First-principles data

## Pt₅Cu₆ (P1)
r2SCAN meta-GGA results
formation enthalpy: -0.13 eV per atom

## SrGaP (Pnma), (101) surface
r2SCAN meta-GGA results
work function Φ: 3.20 eV